{"formula": "O interstitial (O_i) near the interface, o-Hf0.5Zr0.5O2(100) on a-SiO2", "case": "site in a-SiO2 at 4.8 Å from interface no. 1, coordinated by 2 Si in the 0 state and by 2 Si in the -2 state", "xc": "HSE06 hybrid DFT", "remark": "one site in one model; a metastable level; the defect moves or rebonds away from this site; its depth differs with its charge; this method missed its lab check", "unrelaxed -1 → -2 transition level above the valence band of orthorhombic Hf0.5Zr0.5O2 [eV]": 5.16, "energy gained by relaxing the defect in charge state -2 from the geometry of charge state -1 [eV]": 2.08, "unrelaxed -2 → -1 transition level above the valence band of orthorhombic Hf0.5Zr0.5O2 [eV]": 1.42, "energy gained by relaxing the defect in charge state -1 from the geometry of charge state -2 [eV]": 1.65, "ΔQ (-1/-2) [amu^½ Å]": 2.9}